Calculated properties

formula  symmetry  theory  computed width of the largest electronic gap close to EF [eV]  computed HOMO-LUMO gap [eV]
SrCaMgPAs  Cmc21  hybrid DFT (HSE06)  1.855  1.855